{"compound": "Sn3Mg2Se2Te3", "space_group": "Immm", "system": "+0.75% biaxial strain in the (001) plane", "method": "DFT (r2SCAN)", "V/N [Å³ per atom]": 28.4}